Within r2SCAN, KCuS2 in Cmcm is found to have a bulk modulus of 21 GPa.
Within r2SCAN+rVV10, STeTi in P3m1 is found to have a bulk modulus of 33 GPa.
CuScO3 in R3c was studied in r2SCAN+U, where its bulk modulus equals 174 GPa.
Fe5Ir3 in Cmmm was studied in r2SCAN, where its bulk modulus equals 237 GPa.
ScRu4B4 in I41/acd was studied in r2SCAN, where its bulk modulus equals 265 GPa.
Within r2SCAN+D4, NiAs-type TiSe in P63/mmc is found to have a bulk modulus of 83 GPa.
osarsite (OsAsS) in P21/c was studied in r2SCAN+rVV10, where its bulk modulus equals 190 GPa.
CaCdS4Si in Ama2 was studied in r2SCAN+rVV10, where its bulk modulus equals 46 GPa.
Ni7Pd in P4/mmm was studied in r2SCAN, where its bulk modulus equals 212 GPa.
Ca2Zr7O16 in C2/m was studied in r2SCAN, where its bulk modulus equals 142 GPa.
Within r2SCAN, In17Mg4N30Sn4Y5 in P3 is found to have a bulk modulus of 132 GPa.
Within r2SCAN+rVV10, FeAsSe in P21/c is found to have a bulk modulus of 141 GPa.
AsKLiNa in R3m was studied in r2SCAN, where its bulk modulus equals 15 GPa.
Pa3Tc2PdSn3 in P-62m was studied in r2SCAN, where its bulk modulus equals 141 GPa.
Cs2RuOs(CN)6 in Fm-3m was studied in r2SCAN+rVV10, where its bulk modulus equals 98 GPa.
Within r2SCAN, L12 Ir3Ta is found to have a bulk modulus of 351 GPa.
GaIn3S4 in P2_1/m was studied in r2SCAN+rVV10, where its bulk modulus equals 34 GPa.
Bi6FeMn5 in R-3 was studied in r2SCAN, where its bulk modulus equals 51 GPa.
Al11InO17 in P6_3/mmc was studied in r2SCAN, where its bulk modulus equals 170 GPa.
Within r2SCAN, N4V3W in P-6m2 is found to have a bulk modulus of 364 GPa.
anticotunnite lithia was studied in r2SCAN, where its bulk modulus equals 81 GPa. Experimentally, it has a bulk modulus of 188 GPa (anti-cottunite).
La2MgS2Si2 in R-3m was studied in PBEsol, where its bulk modulus equals 81 GPa.
Al4Cu in P4/nmm was studied in r2SCAN, where its bulk modulus equals 100 GPa.
Within r2SCAN, BaMg2N4W in I-42m is found to have a bulk modulus of 107 GPa.